Simulation summary

* hexagonal gallium nitride, Moᵢ, charge +2, spin 1, about Cs symmetry, nucleus: Ga with 4 N at 1.83 to 2.06 Å and 1 Mo at 2.43 Å, 2.43 Å from the atom with the most spin, mean of 2 alike: r²SCAN on HSE06 geometries (remark: the isotropic part lacks core polarization; in a test radical the isotropic part was over 25% off the all-electron value) isotropic ⁶⁹Ga hyperfine coupling a -28.8 MHz, axial ⁶⁹Ga hyperfine coupling b (A∥ = a + 2b) 4.53 MHz